DFT results

compound  case  theory  remark  defect-induced initial-state Ge 2p core-level shift for one atom 3.8 Å from the defect center [eV]  defect-induced initial-state Ge 2p core-level shift for one atom 3.9 Å from the defect center [eV]  defect-induced initial-state Ge 2p binding-energy shift averaged over 2 atoms 4.0 Å from the defect center [eV]  defect-induced initial-state O 1s core-level shift for one atom 4.1 Å from the defect center [eV]  defect-induced initial-state Ge 2p core-level shift for one atom 4.1 Å from the defect center [eV]  defect-induced initial-state Ge 2p core-level shift for one atom 4.2 Å from the defect center [eV]
GeO₂ on (111) germanium  Ge dangling bond (backed by three Ge) (charge -1; 0.5 Å into the Ge from the interface; nearest its centre are Ge at 0.0 Å, Ge at 2.5 Å and Ge at 2.5 Å) in a stack  PBEsol on HSE06 geometries  atoms' shifts narrowly missed their lab check; one small model of the interface  -0.28  -0.27  -0.27  -0.21  -0.28  -0.26